Calculated properties

Q: What does DFT (r2SCAN) give for neutral H at an interstitial site in SnSiC2 (P3m1) (supercell size: 32 atoms, reference: pure elements) (remark: doubtful: it includes the strain energy of another functional's geometry)?
A: The defect formation energy is 2.58 eV.

Task: estimate the PET-OMat-S (machine-learned potential) result for a neutral Ge monovacancy in Pt3PdGeSi3 (Pm) (supercell size: 32 atoms, reference: pure elements).
Answer: defect formation energy 0.86 eV

Task: estimate the PET-OMAD-S (machine-learned potential) result for a neutral Sn-on-Cd antisite in CdSnF6 (R-3) (supercell size: 32 atoms, reference: pure elements).
Answer: defect formation energy -0.14 eV

Q: What does DFT-PBEsol give for a neutral Zn vacancy in beta-BaZn2As2 (I4/mmm) (25-atom cell, from the pure elements)?
A: The defect formation energy is 1.34 eV.